Simulation summary

We ran PET-OMat-S+D3(BJ) (machine-learned potential) on Zn2HgSe3 (P1) (remark: doubtful: the cell and its end members may not have kept one structure) and found that its mixing energy relative to HgSe and ZnSe in the P3221 structure is 29.51 meV/atom.